Simulation summary

magnesium manganite (I4₁/amd, tetragonal) was studied in DFT (r2SCAN), where its heat of formation equals -2.36 eV per atom.